{"formula": "zincite (zinc monoxide)", "case": "Li interstitial defect next to Ag at the Zn position, charge 0, Cs symmetry, local vibrational mode: the 5th highest of 6, mostly of atoms other than the defect's Li, in a phonon gap", "xc": "r²SCAN", "share of the mode's kinetic energy (on an O 1.83 Å from the defect's Li)": 0.50, "share of the mode's kinetic energy (on an O 1.82 Å from the defect's Li)": 0.11, "share of the mode's kinetic energy (on a Zn 2.42 Å from the defect's Li)": 0.08, "share of the mode's kinetic energy (on a Zn 2.49 Å from the defect's Li, the higher in share of 2 such)": 0.07, "share of the mode's kinetic energy (on a nearby O, the higher in share of 2 such)": 0.05, "share of the mode's kinetic energy (on a nearby O, the lower in share of 2 such)": 0.03}